optB88-vdW//rev-vdW-DF2 run on reaction Ir(EtCp)* → Ir(cyclo[C(CH2CH2)CHCHCHCH])* + H* on Ir(100) (remark: this method puts whole depositions too far uphill; an adsorbate's ring lies on the surface, and has nearly left its metal) finished: surface reaction energy ΔE, each adsorbate in its own cell = -0.36 eV